First-principles data

## W6RhPt (space group #123), (001)-plane biaxial strain: +2%
PBEsol results
volume: 15.5 Å³ per atom

## Nb5P6 (space group #193), (0001)-plane biaxial strain: +0.75%
PBEsol results
volume: 16.5 Å³ per atom